DFT results

1. amorphous In-Zn oxide (In:Zn = 1:3), O atom (bonded to 2 In and 2 Zn; 3.07 Å from the defect) at an O vacancy holding two H (charge +2; as one H on metal and a hydroxyl; the missing O was bonded to 1 In and 3 Zn; nearest metals Zn at 2.0 Å, Zn at 2.3 Å, Zn at 2.4 Å, In at 2.4 Å and Zn at 3.2 Å): r2SCAN (remark: not checked against measurements; a learned potential made the glass; without the cell's charged background, about 0.2 eV higher per unit of positive charge; with the core hole its sign may differ) initial-state O 1s binding-energy shift (relative to its element's mean in the defect-free film) 0.29 eV, initial-state O 1s binding-energy shift (relative to the same atom without the defect) 0.21 eV
2. wurtzite AlN with Ca on 33.3% of the cation sites and Ta on 16.7% of the cation sites, stress-free, one quasi-random Al24Ca16Ta8N48 cell, single domain: HSE06 (remark: the same calculation in r2SCAN+rVV10 missed its lab check; functionals disagree widely) piezoelectric constant d33,f of a clamped film (along c) 15.10 pm/V